First-principles data

crystal, space group, functional, incompressibility [GPa]
Mg₂Pd₃Sb, "P3̄m1, No. 164", DFT-PBEsol, 117
ZrTaCSn, "P3̄m1, No. 164", DFT-PBEsol, 158
CaNb₂O₆, "C2/m, No. 12", MACE-MPA-0 (machine-learned potential), 90
Ba₃CaO₄, "Pm3̄m, No. 221", SevenNet-0 (machine-learned potential), 70